DFT results

RbHgF2Br in #11, (010) facet, slab thickness = 4.8 Å
functional: HSE12s
EA: 2.88 eV

CdSn4Te5 in #79, (110) facet, slab thickness = 7.0 Å
functional: HSE12s
remark: doubtful: this k-mesh is coarse for a metal
EA: 3.70 eV

AgCl (silver chloride) in #160, (11-20) facet, slab thickness = 4.2 Å
functional: PBEsol
EA: 3.94 eV
observed: AgCl (Fm-3m): electron affinity 3 eV

InSbSSe2 in #156, 2D slab, number of layers: 3
functional: rVV10
remark: doubtful
EA: 4.65 eV